Simulation summary

| compound | space group | system | functional | remark | result |
|---|---|---|---|---|---|
| adsorbate-free Y2O3(111) (bixbyite) | - | ligand transfer O* + SOCl2 → O-SOCl* + Cl*, which hands Cl to a top Y atom (originally bonded to 5 O), surface unit cell of 1.94 nm² | transition-state theory on ωB97M-V//r²SCAN+rVV10 | not checked against measurements; a lower path may exist | log10 r (r in s⁻¹ per free site) from the gas phase at 1 Torr, 350 °C 4.5; log10 of the rate coefficient in s⁻¹ for crossing the activation barrier from the adsorbed state, 150 °C 4.8; log10 of the rate coefficient in s⁻¹ for crossing the activation barrier from the adsorbed state, 250 °C 6.2; log10 of the rate coefficient in s⁻¹ for crossing the activation barrier from the adsorbed state, 350 °C 7.2 |
| a-InGaZnO (In:Ga:Zn = 2:1:2) | - | Ga atom (bonded to 5 O; to 4 O without the defect; 3.66 Å from the defect) at an O vacancy (charge +2; the missing O was bonded to 2 In, 1 Ga and 1 Zn; nearest metals Zn at 1.9 Å, Ga at 2.0 Å, In at 2.4 Å, In at 2.6 Å and Ga at 3.3 Å) | DFT (r2SCAN) | not checked against measurements; a learned potential made the glass; without the cell's charged background, about 0.2 eV higher per unit of positive charge; with the core hole its sign may differ | initial-state Ga 1s core-level shift (CLS) from the mean Ga binding energy in the defect-free film 0.09 eV; initial-state contribution to the Ga 1s binding energy shift, referenced to the same atom with no defect present -0.16 eV |
| low-density amorphous structure of InGaZnO4 at 5.24 grams per cubic centimetre | - | O atom (of a hydroxyl; neighbours Zn at 2.03 Å (which has 5 O), In at 2.14 Å (3 O); H at 0.977 Å; 0.98 Å from the defect) at interstitial H (charge -1; as a hydroxyl; nearest metals Zn at 2.5 Å, Ga at 2.5 Å, In at 2.6 Å, In at 2.7 Å and Zn at 3.0 Å) | HSE06 ΔSCF on r²SCAN geometries | a learned potential made the glass; metals trap two of the electrons, and in HSE06 such forms are almost never as stable as charge +1; includes a lasting rearrangement of the glass; without the cell's charged background, about 0.2 eV higher per unit of positive charge | XPS chemical shift ΔEb of the O 1s level relative to its mean in the defect-free film 0.80 eV |
| wurtzite GaN with Sr on 4.17% of the cation sites and Si on 4.17% of the cation sites | - | stress-free, one quasi-random Ga44Sr2Si2N48 cell, single domain | DFT (r2SCAN) | not checked against measurements | stiffness tensor element c11 333 GPa; stiffness tensor element c12 127 GPa; stiffness tensor element c13 99 GPa; stiffness tensor element c33 368 GPa; stiffness tensor element c44 90 GPa |
| W substitutional at the S site of freestanding single-layer 2H-WS2 | - | - | dielectric-dependent range-separated hybrid r²SCAN | - | ground-state charge for electron chemical potential at midgap 0.00 e; q_max (stable charge states) 1 e; stable charge state, min. -1 e |
| free-standing (0001) film of 4 cation layers cut from layered hexagonal (P63/mmc) ZnO | - | Miller indices referred to a 3.4 × 3.4 × 4.4 Å cell, clean surface | r²SCAN+rVV10 | the same calculation in HSE06 missed its lab check; the k-mesh can miss a band edge | IE from the bulk valence band edge (two-face mean) 5.71 eV |
| rutile TiO2 | - | (001) film strained 25% of the way to the lattice of WO2, space group I-4, the ideal rutile cell's axes a ≤ b | DFT (LDA) | the same calculation in r2SCAN+rVV10 missed its lab check; its symmetry isn't settled; r2SCAN+rVV10 missed a lab check of how strain shifts anatase's soft mode; undoped rutile TiO2 comes out much too soft | soft-mode frequency ωs in the a direction 104 cm^-1; frequency of the soft mode polarized along b 104 cm^-1; soft TO mode frequency for E ∥ c 104 cm^-1; soft-mode fraction of the ionic dielectric constant along a 0.26; fractional soft-mode contribution to ε_ion along b 0.26; soft-mode fraction of the ionic dielectric tensor component ε_ion,cc 0.99 |
| CHCHCHCHC on the Si-terminated (111) surface of C54-phase TiSi2 | - | - | rev-vdW-DF2 | the surface itself rearranges | net Bader charge of the adsorbate -2.32 e; Δφ on adsorption at 1.36 nm² per adsorbate -0.24 eV; harmonic ν_max of the adsorbate 3078 cm^-1 |
| exchange reaction MoOCl4(g) + AlI3(g) → MoOCl3I(g) + AlClI2(g) | - | - | transition-state theory with Eckart tunneling on PW6B95-D3(BJ)//ωB97X-D3(BJ) | not checked against measurements; part of the path wasn't followed, so the barrier may be higher; overstated, as the saddle lies below the reactants | log10 of the high-pressure-limit rate constant (cm³ molecule⁻¹ s⁻¹) at 100 °C -9.8; log10 of the high-pressure-limit rate constant (cm³ molecule⁻¹ s⁻¹) at 200 °C -10.5; log10 of the high-pressure-limit rate constant (cm³ molecule⁻¹ s⁻¹) at 300 °C -11.3; log10 of the high-pressure-limit rate constant (cm³ molecule⁻¹ s⁻¹) at 400 °C -11.9 |
| OH-terminated amorphous HfO2 (6.7 OH nm⁻²) | - | tetrakis(dimethylamido)hafnium adsorbed on a full inhibitor layer of CF3COOH (bound by CF3COOH + OH* → C2O2F3* + H2O; 4.2 per nm²), less one molecule per cell,, 1.19 nm² surface unit cell | HSE06-D3(BJ)//r²SCAN+rVV10 | not checked against measurements; one patch of a glass that a learned potential made | molecular ΔE_ads (negative for binding) -0.88 eV |
| CCO* dissociation into CO* and C* on Co(0001) | - | - | RPBE//rev-vdW-DF2 | - | Ea from the adsorbed reactant 0.88 eV |
| clean Mo(110) surface | - | reaction phenol → OPh* + H* (by O-H scission), 1.12 nm² surface unit cell | r²SCAN+rVV10 | not checked against measurements | ΔE_rxn (separated reactants → adsorbed products, surface annealed) -4.19 eV |
| HCOOH on amorphous SiO2 with 4.1 Si-CH3 groups/nm² | - | coverage 0.69 per nm², reacted: C2H5O2 (with CH3 from the surface, on Si) | HSE06-D3//r²SCAN+rVV10 | not checked against measurements; one small patch, and a learned potential made the glass; other products may be lower | E_ads for reactive adsorption from the gas phase (negative if exothermic) -1.19 eV |
| inward N diffusion at W(110) | - | N overlayer of areal density 5.3 nm⁻² (3 atoms per cell), most weakly held atom penetrating from its optimal site no more than 2.15 Å beneath the surface to its optimal site 2.15 to 4.3 Å beneath it, remainder left adsorbed | BEEF-vdW on rescaled rev-vdW-DF2 geometries | not checked against measurements | effective barrier for the overall process, ZPE not included 2.09 eV |
| gaseous SnCl2(NMe2)2 | - | name: dichlorobis(dimethylamido)tin | ωB97M-V//ωB97X-D3(BJ) | - | Cl 3p contribution to the orbital occupied by the extra electron at the optimized anion geometry 26 %; Sn 5s contribution to the orbital occupied by the extra electron at the optimized anion geometry 26 %; Sn 5p contribution to the orbital occupied by the extra electron at the optimized anion geometry 23 %; N 2p contribution to the orbital occupied by the extra electron at the optimized anion geometry 16 %; rms radius of the anion orbital holding the extra electron after geometry relaxation 2.3 Å |
| SiF3N(CH3)2* → N(CH3)2* + SiF3* step on Si-terminated RhSi(011), MnP prototype, with b < a < c | - | - | harmonic transition-state theory on optB88-vdW//rev-vdW-DF2 | the same calculation in rev-vdW-DF2 missed its lab check on barriers | decadic logarithm of the forward rate coefficient in s⁻¹ at 200 °C 9.8; decadic logarithm of the forward rate coefficient in s⁻¹ at 300 °C 10.2; decadic logarithm of the forward rate coefficient in s⁻¹ at 400 °C 10.5; log10 of the reverse rate constant in s⁻¹ at 300 °C, per site at unit coverages 3.5; log10 of the probability of reaction per surface impingement from the gas at 300 °C -0.4 |
| Si(100)-(2×1), with one H on each dimer atom | - | etch step (*Si)2(*SiH)SiH + HF(g) + H2O(g) → (*Si)(*SiH)SiHF + *SiH + H2O(g) (HF breaking the Si-Si back bond, with H2O as the proton's relay), 1.18 nm² cell | rev-vdW-DF2//r²SCAN+rVV10 | r2SCAN+rVV10 missed its lab check on barriers | activation energy from the adsorbed state 1.44 eV; transition-state energy relative to the separated reactants 0.77 eV; reverse reaction barrier with the products still adsorbed 1.50 eV |
| reaction CoF2(OH)(g) → CoF2(g) + OH(g) | - | - | B2GP-PLYP-D3(BJ)//ωB97X-D3(BJ) | not checked against measurements | bond cleavage energy at 0 K 1.89 eV |
| CH3N_ads → CH3_ads + N_ads on silicon-terminated TaSi2(10-12) | - | - | r²SCAN+rVV10//rev-vdW-DF2 | the same calculation in rev-vdW-DF2 missed its lab check; the surface itself rearranges | Ea from the adsorbed reactant 1.94 eV |
| planar-constrained hexagonal h-GaN with 16.7% of the cations replaced by B | - | lattice-matched in plane to wurtzite (0001), biaxially strained by +2%, one SQS supercell (Ga40B8N48) | DFT (r2SCAN) | not checked against measurements | film energy relative to the wurtzite-type film 370.4 meV per formula unit |
| hcp Ru(0001)/12.3 C atoms per nm²/hcp Ru(0001) junction | - | written bottom/top, parallel close-packed rows | PBEsol + Landauer transport | the same calculation in r2SCAN missed its lab check on sharp joins of pure metals; an idealized interface | AR 0.538 fΩ m²; average electron reflection coefficient 47.6 %; Landauer conductance per unit cross-sectional area 0.8853 ×10¹⁵ S/m² |
| MgF2 | P42/mnm | cleavage on the (110) plane, rutile-type structure, cut between atomic planes 0.69 Å apart, with F outermost on both sides | DFT (r2SCAN) | on a k-mesh that may miss the band edges | calculated Eg (rigid opening δ = 1.05 Å) 6.81 eV; calculated Eg (rigid opening δ = 1.4 Å) 6.45 eV; calculated Eg (rigid opening δ = 1.9 Å) 6.15 eV; calculated Eg (rigid opening δ = 2.6 Å) 6.00 eV; calculated Eg (rigid opening δ = 3.6 Å) 5.98 eV |
| Nb-substituted orthorhombic Pca2_1 Hf0.5Zr0.5O2 (Nb on 12.5% of cation sites) compensated by vacancies on 3.12% of cation sites | - | zero external stress, one special quasi-random Zr14Hf13Nb4O64 cell, domain-wall-free switching with interchange of the spacer and polar layers | DFT (r2SCAN) | not checked against measurements | ferroelectric switching barrier 49.0 meV per formula unit; energy of the polarization-reversed state with respect to the starting state, for a fixed dopant arrangement 11.8 meV per formula unit; half the switched polarization along c 53.1 μC cm⁻² |
| gaseous PtO(OH) | - | name: hydroxooxoplatinum | ωB97M-V without VV10//ωB97X-D3(BJ) | not checked against measurements | average static electronic dipole polarizability 6.73 Å3 |
| SiCl4/β-Si3N4(10-10) adsorption system, bare surface | - | coverage 0.76 per nm², reacted: split into SiCl2 (on N) and 2 × Cl (on Si), 2 Si-Cl bonds opened | ωB97M-V//r²SCAN+rVV10 | not checked against measurements; other products may be lower | E_ads for reactive adsorption from the gas phase (negative if exothermic) -6.96 eV |
| CH3 on N's site in free-standing monolayer h-BN | - | - | hybrid DFT (HSE06) | the same atoms are lower as another defect; depends on the cell's size; a lower bound, as the guest's own compounds aren't counted; not checked against measurements | neutral-defect formation energy (boron-rich, C from graphite, H from gaseous H2) 0.75 eV; neutral-defect formation energy (nitrogen-rich, C from graphite, H from gaseous H2) 3.42 eV |
| orthorhombic ScSi | Cmcm, No. 63 | Si self-interstitial | LAK + defect scattering theory | not checked against measurements | average residual resistivity per at.% over crystal directions, dilute limit 44.5 μΩ cm per at.% |
| an extra H atom in amorphous TiN | - | mean over cells, no tunneling | r²SCAN + harmonic transition-state theory | not checked against measurements; for H in metallic glasses such barriers are mostly above the measured ones; a learned potential made the glass; may be off by several orders of magnitude | lg(D/(m²·s⁻¹)) at 25 °C -39.3; lg(D/(m²·s⁻¹)) at 100 °C -32.6; lg(D/(m²·s⁻¹)) at 400 °C -20.8 |
| CHCHCH* → C2H2* + CH* on Cu(111) | - | - | r²SCAN+rVV10//rev-vdW-DF2 | the same calculation in rev-vdW-DF2 missed its lab check | Ea from the adsorbed reactant 1.67 eV |
| gaseous GeMe3(vinyl) | - | name: trimethyl(vinyl)germane | binary-encounter-Bethe (BEB) theory on Hartree-Fock orbitals with an ωB97M-V threshold | not checked against measurements | maximum total ionisation cross section by electron impact 17.0 Å²; energy of the electron-impact ionisation cross-section maximum 70 eV |
| aluminum (110) surface, bare before adsorption, with 13.3 × 10¹⁴ F atoms/cm² adsorbed | - | surface unit cell of 0.90 nm² | r²SCAN+rVV10 | a rebuilt layer, which a real surface needn't reach | avg. Bader partial charge prior to modification, surface Al binding 1 added F 0.00 e; q_Al from Bader analysis, averaged over surface Al with 1 bonded added F, after modification 0.37 e; initial mean bond distance to back-bonded Al neighbours, intact bonds, for surface Al that takes up 1 added F 2.813 Å; average length of the unbroken Al–Al back bonds after surface modification, for surface Al atoms with 1 added F attached 2.771 Å |
| gas-phase dissociative electron attachment e⁻ + P(tBu)Cl2 → PCl2⁻ + tBu | - | - | r²SCAN-D4//ωB97X-D3(BJ) | not checked against measurements | 0 K thermochemical threshold energy 0.97 eV |